Calculated properties

Q: What does DFT (r2SCAN) give for an O atom (bonded to 1 In, 1 Ga and 1 Zn; 3.05 Å from the defect) at interstitial H (charge -1; as a hydroxyl; nearest metals Ga at 2.4 Å, Zn at 2.5 Å, Ga at 3.1 Å, Ga at 3.6 Å and Zn at 3.6 Å) in a-InGaZnO4 at a low density of 5.24 g/cm³ (remark: not checked against measurements; a learned potential made the glass; it may ionize in a larger cell; metals trap two of the electrons, and in HSE06 such forms are almost never as stable as charge +1; includes a lasting rearrangement of the glass; without the cell's charged background, about 0.2 eV higher per unit of positive charge; with the core hole its sign may differ)?
A: The initial-state O 1s binding-energy shift (relative to its element's mean in the defect-free film) is -0.28 eV and the initial-state O 1s binding-energy shift (relative to the same atom without the defect) is -0.04 eV.